crystal, case, method, binding energy for Fermi level at the host's own trapped hole's level (positive means attraction) [eV], binding energy for Fermi level in the middle of the gap (positive means attraction) [eV], binding energy for Fermi level at the conduction band minimum (positive means attraction) [eV], binding energy for neutral pair from neutral constituents (positive means attraction) [eV]
monoclinic hafnium oxide, zirconium substitutional on hafnium next to an oxygen self-interstitial, hybrid DFT (HSE06), 0.04, 0.07, -0.04, 0.06